With DFT-HSE06, we obtain for the Fe_Al defect in tetragonal ordered AlSb₀.₅As₀.₅ (P4̄m2) (an ordered alloy) (remark: spin-orbit coupling matters here, and is left out; may be too deep; less sure for a partly filled d or f shell; this method missed its lab check) a transition level above valence band (0/-1) of 0.49 eV and a transition level below conduction band (0/-1) of 0.85 eV.
With r²SCAN with HSE06 band edges, we obtain for the Pb_Li defect in LiNbO3-type lithium tantalate (remark: spin-orbit coupling matters here, and is left out; the host's gap is unsure) a transition level above valence band (+3/+1) of 2.49 eV and a transition level below conduction band (+3/+1) of 2.95 eV.
With DFT-HSE06, we obtain for Mg on Hf's site next to Ti on Hf's site in HfO2 (Pca21) (in its lowest form at each charge) (remark: the pair may not be bound; its two charges lie on unlike sites or axes; not checked against measurements) a transition level above valence band (-2/-3) of 4.20 eV, a pressure coefficient of the transition level's height above the valence band (-2/-3) of 27 meV/GPa and a pressure coefficient of the transition level's depth below the conduction band (-2/-3) of -18 meV/GPa.
With DFT-r2SCAN, we obtain for Mn on Mg's site in MgO (Fm-3m) (net spin 3 μB at charge +2 and 4 μB at charge +1) (remark: this method missed its lab check) a transition level above valence band (+2/+1) of 1.41 eV and a transition level below conduction band (+2/+1) of 4.28 eV.
Calculations on Al adatom (on Se face) on free-standing Janus 2H-MoSSe monolayer with rev-vdW-DF2 (remark: such values missed their lab check) yield a transition level above valence band (+1/0) of 1.12 eV, a transition level below conduction band (+1/0) of 0.50 eV, a transition level relative to the vacuum level (+1/0) of -4.75 eV, a transition level above valence band (0/-1) of 1.86 eV, a transition level below conduction band (0/-1) of -0.25 eV and a transition level relative to the vacuum level (0/-1) of -4.00 eV.
With DFT-r2SCAN, we obtain for O_C–Ge_Si in 4H-silicon carbide (P6₃mc) (in its lowest form at each charge) (remark: its two charges lie on unlike sites or axes; not checked against measurements) a transition level above valence band (+2/+1) of 1.36 eV, a pressure coefficient of the transition level's height above the valence band (+2/+1) of 12 meV/GPa and a pressure coefficient of the transition level's depth below the conduction band (+2/+1) of -10 meV/GPa.
With HISS, we obtain for Hᵢ–C_Si in alpha-quartz silica (P3₂21) (net spin 0 μB at charge +1 and 1 μB at charge 0, in a metastable form at charge 0) (remark: one charge is never the lowest (negative U); this method missed its lab check) a transition level above valence band (+1/0) of 5.82 eV and a transition level below conduction band (+1/0) of 3.16 eV.
With DD-RSH-CAM, we obtain for Rh on B's site in zinc-blende BP (F-43m) (remark: less sure for a partly filled d or f shell; a charge may not be stable; not converged with the cell's size) a transition level above valence band (+2/+1) of 0.28 eV and a transition level below conduction band (+2/+1) of 1.68 eV.
Calculations on Oᵢ–Se_Si in silicon (Si) (in its lowest form at each charge) with DFT-HSE06 yield a transition level above valence band (+2/+1) of 0.58 eV, a pressure coefficient of the transition level's height above the valence band (+2/+1) of -3 meV/GPa and a pressure coefficient of the transition level's depth below the conduction band (+2/+1) of -15 meV/GPa.
With DFT-HSE06, we obtain for Br on Se's site in Ge4Se3S (P-1) (an ordered alloy, on the 2i site with 3 Ge neighbours at a mean 2.56 Å) (remark: a charge may not be stable; this method missed its lab check) a transition level above valence band (+1/-1) of 1.39 eV and a transition level below conduction band (+1/-1) of 0.08 eV.
Calculations on Sr on La's site next to interstitial H in rhombohedral LaAlO3 (R-3c) (in its lowest form at each charge) with DD-r²SCAN (remark: not checked against measurements) yield a transition level above valence band (+1/0) of 0.54 eV.
Calculations on N_Ge–C_Ge in germanium (Ge) (in its lowest form at each charge) with DFT-r2SCAN yield a transition level above valence band (0/-1) of 0.17 eV, a pressure coefficient of the transition level's height above the valence band (0/-1) of -1 meV/GPa and a pressure coefficient of the transition level's depth below the conduction band (0/-1) of 48 meV/GPa.
With r²SCAN with HSE06 band edges + a hydrogenic model with r²SCAN's band mass, we obtain for the Al_Zn defect in cubic ordered Mg₀.₂₅Zn₀.₇₅Se (P4̄3m) (an ordered alloy) (remark: the host's gap may be too narrow; this method missed its lab check) a transition level above valence band (+1/0) of 2.61 eV and a transition level below conduction band (+1/0) of 0.03 eV.
Calculations on an extra Ir atom in borophosphosilicate glass with three B and two P to 14 Si (mean over cells' lowest sites) with PBEsol on r²SCAN geometries (remark: not checked against measurements; the glass is a bond-switching model) yield a transition level above valence band (+2/+1) of 1.01 eV, a transition level above valence band (+1/0) of 1.30 eV and a transition level above valence band (0/-1) of 3.16 eV.
Calculations on the Ca_Sb defect in orthorhombic antimony selenide (on the 4c site with 6 Se neighbours at a mean 2.95 Å) with DD-RSH-CAM (remark: this method missed its lab check) yield a transition level above valence band (+1/-1) of 0.35 eV and a transition level below conduction band (+1/-1) of 1.02 eV.
Calculations on Si_Ga–N_P in gallium phosphide (GaP) (in its lowest form at each charge) with DFT-HSE06 (remark: not checked against measurements) yield a transition level above valence band (0/-1) of 1.83 eV, a pressure coefficient of the transition level's height above the valence band (0/-1) of 29 meV/GPa and a pressure coefficient of the transition level's depth below the conduction band (0/-1) of -49 meV/GPa.
With r²SCAN+rVV10 on r²SCAN geometries, we obtain for an extra Ag atom in amorphous Al3O3N (mean over cells' lowest sites) (remark: not checked against measurements; a learned potential made the glass; charge or spin leaves the guest in some cells) a transition level above valence band (+2/+1) of 0.31 eV.
Calculations on interstitial Ag in amorphous Ga₂O₃ (mean over cells' lowest sites) with HSE06 on r²SCAN geometries (remark: not checked against measurements; a learned potential made the glass) yield a transition level above valence band (+2/+1) of 0.93 eV.
Calculations on the Re_Hf defect in tetragonal hafnium silicate (HfSiO₄) (I4₁/amd) with G₀W₀@r²SCAN + r²SCAN relaxation energies (remark: spin-orbit coupling matters here, and is left out; less sure for a partly filled d or f shell; the carriers may be the host's own; a charge may not be stable; the host's gap may be too narrow; a doubtful quasiparticle; not converged with the cell's size; not checked against measurements) yield a transition level above valence band (-2/-3) of 7.24 eV.
With HISS, we obtain for Y on Zr's site in ZrSiO4 (I41/amd) (net spin 2 μB at charge +1 and 1 μB at charge 0) (remark: this method missed its lab check) a transition level above valence band (+1/0) of 0.56 eV and a transition level below conduction band (+1/0) of 6.85 eV.
Calculations on Si_Al–Sc_Al in aluminum nitride (AlN) (in its lowest form at each charge) with DD-r²SCAN (remark: not checked against measurements) yield a transition level above valence band (+1/0) of 5.65 eV, a pressure coefficient of the transition level's height above the valence band (+1/0) of 13 meV/GPa and a pressure coefficient of the transition level's depth below the conduction band (+1/0) of 30 meV/GPa.
Calculations on the Te_Sb defect in tetragonal ordered Ga₀.₅Al₀.₅Sb (P4̄m2) (an ordered alloy) with HSE06 + a hydrogenic model with r²SCAN's band mass (remark: spin-orbit coupling matters here, and is left out; this method missed its lab check) yield a transition level above valence band (+1/0) of 1.08 eV and a transition level below conduction band (+1/0) of 0.01 eV.
With DFT-r2SCAN, we obtain for the Pt_Ge defect in rutile germanium dioxide (P4₂/mnm) (net spin 1 μB at charge +1 and 0 μB at charge 0) (remark: this method missed its lab check) a transition level above valence band (+1/0) of 0.04 eV and a transition level below conduction band (+1/0) of 2.46 eV.
With rev-vdW-DF2, we obtain for an adatom of Pt on free-standing monolayer 1T-ZrS2 (remark: at one charge the adatom has sunk in, nearly as a split interstitial; one charge is never the lowest in HSE06 (negative U); such values missed their lab check) a transition level above valence band (+2/+1) of -0.29 eV, a transition level below conduction band (+2/+1) of 1.42 eV and a transition level relative to the vacuum level (+2/+1) of -6.88 eV.
With r²SCAN with HSE06 band edges, we obtain for the B_P defect in cubic ordered Ga₀.₂₅Al₀.₇₅P (P4̄3m) (an ordered alloy) (remark: may be too deep; a charge may not be stable) a transition level above valence band (+1/0) of 0.08 eV and a transition level below conduction band (+1/0) of 2.23 eV.
Calculations on P_N–As_N in gallium nitride (GaN) (in its lowest form at each charge) with DD-r²SCAN (remark: not checked against measurements) yield a transition level above valence band (+2/+1) of 1.12 eV, a pressure coefficient of the transition level's height above the valence band (+2/+1) of 6 meV/GPa and a pressure coefficient of the transition level's depth below the conduction band (+2/+1) of 31 meV/GPa.
Calculations on Hᵢ–Vac_Si in beta-silicon nitride (P6₃/m) (net spin 0 μB at charge +1 and 1 μB at charge 0, in a metastable form at charge 0) with DFT-HSE06 (remark: the same atoms are lower as another defect) yield a transition level above valence band (+1/0) of 1.66 eV and a transition level below conduction band (+1/0) of 4.10 eV.
When ZnO (P63mc) is measured, the defect level above the valence band is 450 meV (for Au, acceptor, on Zn site) and the defect level above the valence band is 450 meV (for Au, acceptor, approximate). With DFT-r2SCAN, we obtain for the Au_Zn defect in zinc oxide (ZnO) (net spin 1 μB at charge 0 and 0 μB at charge -1) (remark: this method missed its lab check) a transition level above valence band (0/-1) of 0.74 eV and a transition level below conduction band (0/-1) of 0.52 eV.
With G₀W₀@r²SCAN + r²SCAN+rVV10 relaxation energies, we obtain for the Pdᵢ defect in wurtzite cadmium selenide (P6₃mc) (remark: a lower state may be missing; spin-orbit coupling matters here, and is left out; less sure for a partly filled d or f shell; not converged with the cell's size; not checked against measurements) a transition level above valence band (+1/0) of 0.73 eV.
Calculations on the W_La defect in bixbyite lanthanum oxide (on the 24d site with 6 O neighbours at a mean 2.45 Å) with r²SCAN with HSE06 band edges (remark: spin-orbit coupling matters here, and is left out; less sure for a partly filled d or f shell; r2SCAN misplaces the host's 4f levels; the host's gap may be too narrow) yield a transition level above valence band (+3/+2) of 3.19 eV, a transition level below conduction band (+3/+2) of 1.73 eV, a transition level above valence band (+2/+1) of 3.52 eV, a transition level below conduction band (+2/+1) of 1.40 eV, a transition level above valence band (+1/0) of 3.85 eV and a transition level below conduction band (+1/0) of 1.07 eV.
With r²SCAN+rVV10+SOC, we obtain for Pb substitutional at the Mo site of freestanding single-layer 2H-MoS₂ (remark: such values missed their lab check) a transition level above valence band (-1/-2) of 1.85 eV, a transition level below conduction band (-1/-2) of -0.12 eV and a transition level relative to the vacuum level (-1/-2) of -4.27 eV.
With DD-PBE0 on r²SCAN geometries, we obtain for an Ni atom inserted into amorphous SiOCN containing 11% H (mean over cells' lowest sites) (remark: not checked against measurements; the glass is a bond-switching model) a transition level above valence band (+2/+1) of 2.30 eV and a transition level above valence band (+1/0) of 3.74 eV.